Calculated properties

* hexagonal Y3Rh2NiIn3 (P-62m), (10-10) face, 12.8 Å film: LDA density of states N(E) averaged over approximately EF ± 0.2 eV 0.676 states/eV per atom
* orthorhombic MgPb2S3 (Immm): HSE06 calculated E_gap 1.17 eV